{"compound": "cubic copper nitride", "method": "derived from the RPA on formation and cohesion (on PBEsol's orbitals)", "formation energy per N atom by the RPA [eV]": 1.11}
{"compound": "hexagonal LuHfS2", "space_group": "P63/mmc", "method": "DFT-PBE", "volume [Å³/atom]": 18}
{"compound": "double perovskite La2CuIrO6", "space_group": "P21/c", "method": "DFT-r2SCAN", "density [g/cm³]": 8.32, "energy above competing phases [meV/atom]": 22, "cohesive energy [eV/atom]": 5.89, "states at Fermi level [per eV per atom]": 0.19}
{"compound": "tetragonal lanthanum oxybromide (LaOBr)", "space_group": "P4/nmm", "method": "DD-r2SCANH with spin-orbit coupling", "excess of the least direct gap over the band gap by DD-r2SCANH [eV]": 0.00}
{"compound": "rhombohedral Li4Fe3CrO8", "space_group": "R-3m", "method": "r2SCAN+U", "gain of a non-collinear order over the lowest collinear one [meV per magnetic atom]": 0.0, "gain of a non-collinear order with the crystal held [meV per magnetic atom]": 0.0, "gain of a non-coplanar order over the lowest flat or collinear one [meV per magnetic atom]": 0.0, "gain of the lowest order found, collinear or not, over the try's own [meV per magnetic atom]": 0.0, "net moment per magnetic atom with spins free to turn [μB]": 3.00, "magnetisation with spins free to turn [T]": 0.97}
{"compound": "monoclinic GaSiBr3", "space_group": "P21/m", "method": "r2SCAN+rVV10", "magnetic moment [μB/atom]": 0.0}
{"compound": "orthorhombic W3FeB3", "space_group": "Cmcm", "system": "NM calculation", "method": "DFT-r2SCAN", "theoretical band gap [eV]": 0.0}
{"compound": "monoclinic Eu2GeS4", "space_group": "P21", "method": "DFT-r2SCAN", "theoretical least direct gap [eV]": 0.35}
{"compound": "orthorhombic tellurium dioxide (TeO2)", "space_group": "Pca21", "method": "DFT-r2SCAN", "density [g/cm³]": 5.64, "energy above competing phases [meV/atom]": 15, "cohesive energy [eV/atom]": 3.69, "measured": "TeO2 (P41212): cohesive energy 3.57 eV per atom (heats of formation); TeO2 (paratellurite, P41212): density 6 g/cm³ (293 K)"}
{"compound": "orthorhombic NaTc2Te2I", "space_group": "Imm2", "method": "r2SCAN+rVV10", "formation energy [eV/atom]": 0.2}
{"compound": "cubic Mg3CoO4", "space_group": "Pm-3m", "method": "DFT-r2SCAN", "formation energy [eV/atom]": -2.5}
{"compound": "triclinic Na5Mn3O8", "space_group": "P1", "method": "r2SCAN+U", "magnetic moment [μB/atom]": 0.0}
{"compound": "BaCuP", "space_group": "P63/mmc", "method": "r2SCAN+rVV10", "density [g/cm³]": 5.58, "energy above competing phases [meV/atom]": -56, "cohesive energy [eV/atom]": 4.20, "states at Fermi level [per eV per atom]": 0.11}
{"compound": "monoclinic P2O2F4", "space_group": "P21", "method": "DFT-HSE06", "theoretical least direct gap [eV]": 7.29}
{"compound": "trigonal V2OCl2", "space_group": "P-3m1", "method": "r2SCAN+rVV10", "largest atomic moment [μB]": 2.08, "magnetisation [T]": 0.00, "lead of parallel spins over the best other order [meV per magnetic atom]": -336}
{"compound": "monoclinic CsPb2BiO6", "space_group": "C2/m", "method": "DFT-r2SCAN", "formation energy [eV/atom]": -1.1}